Q: What does r2SCAN give for Cr substituting for Ag (site 1 of 2) in Ag3PS4 (space group Pmn21) (1 in 12)?
A: The cell spin magnetic moment is 5 μ_B and the largest single-site spin moment (m_max) is 3.891 μ_B.

Q: What does r2SCAN+rVV10 give for a germanium substitutional on aluminum in Sc₂VAlO₆ (space group R3, rhombohedral) (1 out of 4)?
A: The cell spin magnetic moment is 9 μ_B and the largest single-site spin moment (m_max) is 2.029 μ_B.

Task: estimate the r2SCAN result for a niobium substitutional on germanium in lithium niobate-type ZnGeO₃ (1 out of 8).
Answer: cell spin magnetic moment 0.926 μ_B and largest single-site spin moment (m_max) 0.481 μ_B

Task: estimate the r2SCAN+rVV10 result for V substituting for Si in cubic CaSiO3 perovskite (space group Pm-3m) (1 in 8).
Answer: cell spin magnetic moment 1 μ_B and largest single-site spin moment (m_max) 0.997 μ_B

Task: estimate the r2SCAN+D3(BJ)-ATM result for a neutral cadmium monovacancy (site 1 of 4) in Cd₄Zn₂S₅Te (space group Cm, monoclinic) (24 atoms per supercell) (remark: doubtful: the moment doesn't fit the electron count, so bands are partly filled on this k-mesh).
Answer: cell spin magnetic moment 1 μ_B and largest single-site spin moment (m_max) 0.217 μ_B

Task: estimate the N12 result for a rhodium substitutional on strontium in tausonite (SrTiO₃) (1 out of 8) (remark: doubtful: the cell's symmetry or starting geometry may have kept it from a lower structure).
Answer: cell spin magnetic moment 3 μ_B and largest single-site spin moment (m_max) 2.228 μ_B

Task: estimate the vdW-DF2 result for a strontium substitutional on potassium in KCdN₃O₆ (space group R3, rhombohedral) (1 out of 4).
Answer: cell spin magnetic moment 0.998 μ_B and largest single-site spin moment (m_max) 0.085 μ_B

Q: What does r2SCAN+D3(BJ) give for a tellurium substitutional on iodine in NbSe₂IBr (space group P1̄, triclinic) (1 out of 6)?
A: The cell spin magnetic moment is 1 μ_B and the largest single-site spin moment (m_max) is 0.402 μ_B.

Task: estimate the r2SCAN result for a neutral bismuth monovacancy (site 1 of 2) in LiRuBi₂O₆ (space group R3, rhombohedral) (30 atoms per supercell) (remark: not the ground state).
Answer: cell spin magnetic moment 6 μ_B and largest single-site spin moment (m_max) 1.627 μ_B

Q: What does PBEsol give for a neutral K vacancy in K3B6O10Cl (space group R3m) (60-atom cell) (remark: doubtful: the cell isn't fully relaxed)?
A: The cell spin magnetic moment is 0.095 μ_B and the largest single-site spin moment (m_max) is 0.152 μ_B.

Q: What does HSE06 give for the neutral hafnium self-interstitial in HfWTi₂O₈ (space group C2, monoclinic) (36 atoms per supercell)?
A: The cell spin magnetic moment is 4 μ_B.

Task: estimate the HLE16 result for a manganese substitutional on beryllium in zinc-blende BeS (1 out of 27).
Answer: cell spin magnetic moment 5.003 μ_B and largest single-site spin moment (m_max) 4.476 μ_B

Q: What does r2SCAN give for Pb substituting for Ga (2-fold site) in FeGa3 (space group P42/mnm) (8.33% Pb)?
A: The cell spin magnetic moment is 1 μ_B and the largest single-site spin moment (m_max) is 0.833 μ_B.

Q: What does PBEsol give for a nitrogen substitutional on sulfur (3-fold site) in CoS₂Cl₂ (space group C2/m, monoclinic) (1 out of 12) (remark: doubtful: the moment doesn't fit the electron count, so bands are partly filled on this k-mesh)?
A: The cell spin magnetic moment is 0.874 μ_B and the largest single-site spin moment (m_max) is 0.224 μ_B.

Task: estimate the AM05 result for a gallium substitutional on silicon (site 1 of 2) in keatite (SiO₂) (1 out of 12).
Answer: cell spin magnetic moment 1 μ_B and largest single-site spin moment (m_max) 0.154 μ_B

Task: estimate the PBEsol result for Zr₆Si₂O₁₅F (space group P1, triclinic) (near configuration) (remark: doubtful: the moment doesn't fit the electron count, so bands are partly filled on this k-mesh).
Answer: cell spin magnetic moment 1.778 μ_B and largest single-site spin moment (m_max) 0.201 μ_B

Q: What does PBEsol give for a neutral Mn vacancy in MnCrAlO4 (space group Imma) (28-atom cell) (remark: doubtful: the moment doesn't fit the electron count, so bands are partly filled on this k-mesh)?
A: The cell spin magnetic moment is 4.351 μ_B and the largest single-site spin moment (m_max) is 3.972 μ_B.

Q: What does r2SCAN+rVV10 give for a neutral Sc vacancy in Ba2ScFeO6 (space group Fm-3m) (40-atom cell) (remark: not the ground state)?
A: The cell spin magnetic moment is 15 μ_B and the largest single-site spin moment (m_max) is 2.421 μ_B.

Q: What does r2SCAN give for Cu substituting for Si in thortveitite (Sc2Si2O7) (space group C2/m) (25% Cu)?
A: The cell spin magnetic moment is 3 μ_B and the largest single-site spin moment (m_max) is 1.101 μ_B.

Q: What does PBEsol give for Cd substituting for Nb in wolframite-type ScNbO4 (space group P2/c) (1 in 4)?
A: The cell spin magnetic moment is 3 μ_B and the largest single-site spin moment (m_max) is 0.473 μ_B.

Q: What does SCAN+rVV10 give for a cadmium substitutional on indium (4-fold site) in ordered Mg₀.₅Zn₀.₅In₂O₄ (space group R3m, rhombohedral) (Cd doping level: 12.5%)?
A: The cell spin magnetic moment is 1 μ_B and the largest single-site spin moment (m_max) is 0.133 μ_B.

Task: estimate the r2SCAN+rVV10 result for an yttrium substitutional on zirconium in MgZrNb₂O₈ (space group P2, monoclinic) (1 out of 4).
Answer: cell spin magnetic moment 1 μ_B and largest single-site spin moment (m_max) 0.203 μ_B

Q: What does r2SCAN give for a nickel substitutional on phosphorus in wurtzite-derived Zn₂PN₃ (Ni doping level: 25%)?
A: The cell spin magnetic moment is 1 μ_B and the largest single-site spin moment (m_max) is 0.632 μ_B.

Task: estimate the PBEsol result for neutral lithium at an interstitial site in Ba₂Zr₃O₈ (space group C2/m, monoclinic) (26 atoms per supercell) (remark: doubtful).
Answer: cell spin magnetic moment 0.000 μ_B and largest single-site spin moment (m_max) 0.000 μ_B